First-principles data

Within DFT-r2SCAN, an O atom (bonded to 3 In and 1 Zn; 3.78 Å from the defect) at interstitial H (charge +1; as a hydroxyl; nearest metals Zn at 2.4 Å, In at 2.6 Å, In at 2.7 Å, Ga at 2.9 Å and In at 3.4 Å) in amorphous InGaZnO4 of low density (5.53 g/cm³) (remark: not checked against measurements; a learned potential made the glass; includes a lasting rearrangement of the glass; without the cell's charged background, about 0.2 eV higher per unit of positive charge; with the core hole its sign may differ) is found to have an initial-state O 1s binding energy relative to the average for oxygen in the defect-free film of 0.25 eV and an O 1s BE shift (initial state only, same atom, defective minus pristine) of 0.00 eV.
Within DFT-r2SCAN, an O atom (bonded to 2 Ga and 2 Zn; 2.73 Å from the defect) at interstitial H (charge -1; as H on metal; nearest metals Zn at 1.6 Å, Ga at 2.6 Å, Ga at 2.7 Å, Ga at 3.1 Å and Ga at 3.1 Å) in amorphous 2:3:1 indium-gallium-zinc oxide (remark: not checked against measurements; a learned potential made the glass; usually not the lowest form at this charge; without the cell's charged background, about 0.2 eV higher per unit of positive charge; with the core hole its sign may differ) is found to have an initial-state O 1s binding energy relative to the average for oxygen in the defect-free film of -0.23 eV and an O 1s BE shift (initial state only, same atom, defective minus pristine) of -0.10 eV.
An O atom (bonded to 3 In; 2.59 Å from the defect) at an O vacancy (charge +2; the missing O was bonded to 3 In and 1 Ga; nearest metals In at 2.2 Å, In at 2.4 Å, Ga at 2.6 Å, In at 2.8 Å and In at 3.8 Å) in amorphous 4:1:1 indium-gallium-zinc oxide was studied in DFT-r2SCAN (remark: not checked against measurements; a learned potential made the glass; without the cell's charged background, about 0.2 eV higher per unit of positive charge; with the core hole its sign may differ), where its initial-state O 1s binding energy relative to the average for oxygen in the defect-free film equals -0.66 eV and its O 1s BE shift (initial state only, same atom, defective minus pristine) equals 0.23 eV.
An O atom (bonded to 3 In and 1 Ga; 2.77 Å from the defect) at an O vacancy holding one H (charge -1; as H on metal; the missing O was bonded to 2 In and 1 Zn; nearest metals In at 1.6 Å, In at 2.1 Å, In at 2.2 Å, Zn at 2.6 Å and Zn at 3.1 Å) in amorphous In-Ga-Zn oxide (In:Ga:Zn = 3:1:1) was studied in DFT-r2SCAN (remark: not checked against measurements; a learned potential made the glass; it may ionize in a larger cell; metals trap two of the electrons, and in HSE06 such forms are almost never as stable as charge +1; without the cell's charged background, about 0.2 eV higher per unit of positive charge; with the core hole its sign may differ), where its initial-state O 1s binding energy relative to the average for oxygen in the defect-free film equals -0.16 eV and its O 1s BE shift (initial state only, same atom, defective minus pristine) equals -0.01 eV.
Within DFT-r2SCAN, an O atom (bonded to 1 In and 2 Ga; 3.80 Å from the defect) at interstitial H (charge -1; as H on metal; nearest metals In at 1.8 Å, Ga at 2.7 Å, In at 2.8 Å, Ga at 2.9 Å and Ga at 3.1 Å) in a-InGaO (In:Ga = 1:1) (remark: not checked against measurements; a learned potential made the glass; usually not the lowest form at this charge; without the cell's charged background, about 0.2 eV higher per unit of positive charge; with the core hole its sign may differ) is found to have an initial-state O 1s binding energy relative to the average for oxygen in the defect-free film of -0.30 eV and an O 1s BE shift (initial state only, same atom, defective minus pristine) of 0.04 eV.
Within DFT-r2SCAN, an O atom (bonded to 3 In; to 4 In without the defect; 2.95 Å from the defect) at interstitial H (charge -1; as H on metal; nearest metals In at 1.9 Å, In at 2.0 Å, In at 2.8 Å, In at 2.8 Å and In at 3.1 Å) in amorphous-phase In₂O₃ (remark: not checked against measurements; a learned potential made the glass; usually not the lowest form at this charge; includes a lasting rearrangement of the glass; without the cell's charged background, about 0.2 eV higher per unit of positive charge; with the core hole its sign may differ) is found to have an initial-state O 1s binding energy relative to the average for oxygen in the defect-free film of -0.42 eV and an O 1s BE shift (initial state only, same atom, defective minus pristine) of -0.40 eV.
Within DFT-r2SCAN, an O atom (bonded to 3 In and 1 Zn; 3.37 Å from the defect) at an O vacancy holding one H (charge +1; as H on metal; the missing O was bonded to 4 In; nearest metals In at 2.1 Å, In at 2.2 Å, In at 2.8 Å, Zn at 3.2 Å and In at 3.2 Å) in a-InZnO (In:Zn = 1:1) (remark: not checked against measurements; a learned potential made the glass; includes a lasting rearrangement of the glass; without the cell's charged background, about 0.2 eV higher per unit of positive charge; with the core hole its sign may differ) is found to have an initial-state O 1s binding energy relative to the average for oxygen in the defect-free film of 0.10 eV and an O 1s BE shift (initial state only, same atom, defective minus pristine) of -0.19 eV.
Within DFT-r2SCAN, an O atom (bonded to 3 In; 3.31 Å from the defect) at interstitial H (charge -1; as a hydroxyl; nearest metals In at 2.6 Å, In at 2.8 Å, In at 2.9 Å, Ga at 3.0 Å and In at 3.1 Å) in amorphous 2:2:1 indium-gallium-zinc oxide (remark: not checked against measurements; a learned potential made the glass; the structure isn't a minimum in HSE06; metals trap two of the electrons, and in HSE06 such forms are almost never as stable as charge +1; includes a lasting rearrangement of the glass; without the cell's charged background, about 0.2 eV higher per unit of positive charge; with the core hole its sign may differ) is found to have an initial-state O 1s binding energy relative to the average for oxygen in the defect-free film of -0.38 eV and an O 1s BE shift (initial state only, same atom, defective minus pristine) of -0.10 eV.
An O atom (neighbours Zn at 1.96 Å (which has 3 O), Zn at 2.07 Å (5 O), In at 2.11 Å (5 O), Zn at 2.16 Å (5 O), In at 2.63 Å (6 O); 2.66 Å from the defect) at interstitial H (charge -1; as H on metal; nearest metals Zn at 1.7 Å, Zn at 1.7 Å, Zn at 2.7 Å, In at 2.9 Å and Zn at 3.0 Å) in amorphous 1:1:2 indium-gallium-zinc oxide was studied in DFT-r2SCAN (remark: not checked against measurements; a learned potential made the glass; usually not the lowest form at this charge; without the cell's charged background, about 0.2 eV higher per unit of positive charge; with the core hole its sign may differ), where its initial-state O 1s binding energy relative to the average for oxygen in the defect-free film equals -0.08 eV and its O 1s BE shift (initial state only, same atom, defective minus pristine) equals 0.24 eV.
An O atom (bonded to 4 Zn; 2.92 Å from the defect) at interstitial H (charge -1; as H on metal; nearest metals Zn at 1.7 Å, Zn at 2.0 Å, Zn at 2.2 Å, Zn at 3.0 Å and Ga at 3.2 Å) in a-GaZnO (Ga:Zn = 1:5) was studied in DFT-r2SCAN (remark: not checked against measurements; a learned potential made the glass; usually not the lowest form at this charge; without the cell's charged background, about 0.2 eV higher per unit of positive charge; with the core hole its sign may differ), where its initial-state O 1s binding energy relative to the average for oxygen in the defect-free film equals -0.25 eV and its O 1s BE shift (initial state only, same atom, defective minus pristine) equals -0.20 eV.
An O atom (bonded to 2 Ga and 1 Zn; 3.46 Å from the defect) at interstitial H (charge -1; as H on metal; nearest metals Zn at 1.7 Å, Zn at 1.9 Å, Zn at 2.3 Å, Zn at 2.8 Å and Zn at 3.0 Å) in a-GaZnO (Ga:Zn = 1:1) was studied in DFT-r2SCAN (remark: not checked against measurements; a learned potential made the glass; usually not the lowest form at this charge; includes a lasting rearrangement of the glass; without the cell's charged background, about 0.2 eV higher per unit of positive charge; with the core hole its sign may differ), where its initial-state O 1s binding energy relative to the average for oxygen in the defect-free film equals -0.12 eV and its O 1s BE shift (initial state only, same atom, defective minus pristine) equals 0.04 eV.
An O atom (bonded to 2 In and 1 Ga; 3.39 Å from the defect) at interstitial H (charge +1; as a hydroxyl; nearest metals In at 2.5 Å, In at 2.7 Å, In at 2.7 Å, In at 2.9 Å and In at 3.0 Å) in a-InGaO (In:Ga = 3:1) was studied in DFT-r2SCAN (remark: not checked against measurements; a learned potential made the glass; includes a lasting rearrangement of the glass; without the cell's charged background, about 0.2 eV higher per unit of positive charge; with the core hole its sign may differ), where its initial-state O 1s binding energy relative to the average for oxygen in the defect-free film equals 0.12 eV and its O 1s BE shift (initial state only, same atom, defective minus pristine) equals 0.12 eV.
An O atom (bonded to 2 In and 2 Zn; 2.46 Å from the defect) at an O vacancy (charge 0; the missing O was bonded to 3 In and 1 Zn; nearest metals In at 1.7 Å, In at 2.1 Å, Zn at 2.4 Å, In at 2.7 Å and Zn at 3.1 Å) in amorphous 4:2:3 indium-gallium-zinc oxide was studied in DFT-r2SCAN (remark: not checked against measurements; a learned potential made the glass; it may ionize in a larger cell; with the core hole its sign may differ), where its initial-state O 1s binding energy relative to the average for oxygen in the defect-free film equals -0.48 eV and its O 1s BE shift (initial state only, same atom, defective minus pristine) equals 0.03 eV.